Calculated properties

amorphous SiO2 with 4.1 OH per 100 Å² of surface, reaction O-[C3H9Si]* + Mo(NtBu)2(NMe2)2 → O-Mo(NtBu)2(NMe2)* + [C3H9Si]NMe2 (Mo(NtBu)2(NMe2)2 = bis(tert-butylimido)bis(dimethylamido)molybdenum) at a full inhibitor layer of (dimethylamino)trimethylsilane (bound by SiMe3(NMe2) + H* → SiC3H9* + C2H7N; 2.8 per nm²), less one molecule per cell,, 1.45 nm² supercell, gas pressure 10 Pa / transition-state theory on HSE06-D3(BJ)//r2SCAN+rVV10 (remark: not checked against measurements; an unconfirmed saddle; one patch of a glass that a learned potential made; the slab has a lower form; with estimated vibrations) / log10 of the rate constant of the reaction from the adsorbed state in s⁻¹ (250 °C): -11.5